First-principles data

We ran Boltzmann equation in the hybrid HSE06, with Ga's mass set to 27 on ordered Ga0.2Al0.8Sb in Imm2 (temperature: 300, mass of: Ga, mass: 27.0) and found that its coherence fraction κ_C/κ_L at 300 K (HSE06 phonon BTE, one element's mass changed) is 0.69 %, its HSE06-BTE ratio of four-phonon to total scattering for heat-conducting modes at T = 300 K, with the mass of one atomic species altered is 21.6 %, its median mean free path for heat conduction at 300 K from the phonon Boltzmann equation with HSE06 and a modified mass for one element is 329.0 nm, its a-axis lattice thermal conductivity at 300 K (BTE, HSE06, atomic mass of one element modified) is 54.07 W/mK, its HSE06 phonon thermal conductivity in the b direction at 300 K from Boltzmann transport theory with one element's mass artificially altered is 42.19 W/mK and its c-axis κ_L at 300 K (HSE06, phonon BTE, one element's mass modified) is 50.97 W/mK.
When LiGeBO4 in I-4 (temperature: 300, mass of: Li, mass: 87.6) is calculated with Boltzmann equation in the hybrid HSE06, with Li's mass set to 87.6, the coherence fraction κ_C/κ_L at 300 K (HSE06 phonon BTE, one element's mass changed) is 1.44 %, the HSE06-BTE ratio of four-phonon to total scattering for heat-conducting modes at T = 300 K, with the mass of one atomic species altered is 7.1 %, the median mean free path for heat conduction at 300 K from the phonon Boltzmann equation with HSE06 and a modified mass for one element is 90.8 nm, the a-axis lattice thermal conductivity at 300 K (BTE, HSE06, atomic mass of one element modified) is 8.46 W/mK, the HSE06 phonon thermal conductivity in the b direction at 300 K from Boltzmann transport theory with one element's mass artificially altered is 8.46 W/mK and the c-axis κ_L at 300 K (HSE06, phonon BTE, one element's mass modified) is 7.85 W/mK.
When CuHg2GaS4 in I-4 (temperature: 300, mass of: Hg, mass: 65.4) is calculated with Boltzmann equation in the hybrid HSE06, with Hg's mass set to 65.4, the coherence fraction κ_C/κ_L at 300 K (HSE06 phonon BTE, one element's mass changed) is 5.45 %, the HSE06-BTE ratio of four-phonon to total scattering for heat-conducting modes at T = 300 K, with the mass of one atomic species altered is 29.6 %, the median mean free path for heat conduction at 300 K from the phonon Boltzmann equation with HSE06 and a modified mass for one element is 102.8 nm, the a-axis lattice thermal conductivity at 300 K (BTE, HSE06, atomic mass of one element modified) is 2.92 W/mK, the HSE06 phonon thermal conductivity in the b direction at 300 K from Boltzmann transport theory with one element's mass artificially altered is 2.92 W/mK and the c-axis κ_L at 300 K (HSE06, phonon BTE, one element's mass modified) is 2.83 W/mK.